Computed values

W8Hg (space group I4/mmm, tetragonal), uniaxial strain ∥ [001]: +3.6%, transverse dimensions constant / HSE06 hybrid DFT / near-Fermi-level density of states (DOS, window half-width ≈ 0.2 eV): 0.577 states/eV per atom / strain energy per atom: 29.68 meV/atom / uniaxial stress σ (positive in tension): 15.72 GPa
SrLaAg2P2 (space group P-3m1, trigonal) / DFT-LDA / near-Fermi-level density of states (DOS, window half-width ≈ 0.2 eV): 0.380 states/eV per atom
dialuminum tritelluride (space group R-3m, rhombohedral) / r²SCAN+rVV10 / near-Fermi-level density of states (DOS, window half-width ≈ 0.2 eV): 0.192 states/eV per atom
manganese aluminum (space group Pm-3m, cubic) / DFT (PBEsol) / near-Fermi-level density of states (DOS, window half-width ≈ 0.2 eV): 1.065 states/eV per atom / mean carrier speed at the Fermi energy: 2.594 10⁵ m/s / spin polarisation near the Fermi level: -83.55 % / largest local spin magnetic moment μ_spin: 1.835 Bohr magnetons; vs lab value: MnAl (τ, P4/mmm): ordered moment 1.94 μB (for Mn)
WRuAl2 (space group I4/mmm, tetragonal), in the unit cell of WRuNi2 / DFT (PBEsol) / near-Fermi-level density of states (DOS, window half-width ≈ 0.2 eV): 0.581 states/eV per atom / mean carrier speed at the Fermi energy: 6.257 10⁵ m/s / ħω_p (directional average): 7.408 eV / Drude plasma frequency for light polarized in the basal plane: 7.618 eV / unscreened plasma frequency along c: 6.968 eV / bulk resistivity × MFP, directional mean: 6.264 10⁻¹⁶ Ω m²
TiNiAl2 (space group P4/mmm, tetragonal) / r²SCAN+SOC / near-Fermi-level density of states (DOS, window half-width ≈ 0.2 eV): 0.567 states/eV per atom
SrAu2Sn2 (space group I4/mmm, tetragonal), in the unit cell of SrAu2Al2 / DFT (PBEsol) / near-Fermi-level density of states (DOS, window half-width ≈ 0.2 eV): 0.368 states/eV per atom / ħω_p (directional average): 6.389 eV / Drude plasma frequency for light polarized in the basal plane: 6.908 eV / bulk resistivity × MFP, directional mean: 11.76 10⁻¹⁶ Ω m² / basal-plane ρλ: 10.19 10⁻¹⁶ Ω m² / bulk resistivity × MFP, c direction: 17.02 10⁻¹⁶ Ω m²
SnGeSi (space group P-3m1, trigonal), +3% (0001) biaxial strain / DFT (PBEsol) / near-Fermi-level density of states (DOS, window half-width ≈ 0.2 eV): 0.062 states/eV per atom / strain energy per atom: 18.47 meV/atom / mean in-plane stress (negative in compression): 3.788 GPa